Simulation summary

| Formula | System | Method | Remark | Result |
|---|---|---|---|---|
| amorphous indium gallium zinc oxide with an atomic ratio of In:Ga:Zn = 1:2:1 | O atom (bonded to 3 Ga; 3.42 Å from the defect) at an O vacancy holding two H (charge +2; as one H on metal and a hydroxyl; the missing O was bonded to 1 In, 2 Ga and 1 Zn; nearest metals Ga at 1.7 Å, Ga at 2.2 Å, In at 2.4 Å, Zn at 2.5 Å and Zn at 3.6 Å) | HSE06 on r²SCAN geometries | such values missed their lab check; a learned potential made the glass | C_Q(¹⁷O) 6.19 MHz |
| reaction MoO<sub>2</sub>(OH)(g) + e⁻ → MoO<sub>2</sub>(g) + OH⁺(g) + 2e⁻ | - | B2GP-PLYP-D3(BJ)//ωB97X-D3(BJ) | not checked against measurements | 0 K thermochemical threshold energy 17.84 eV |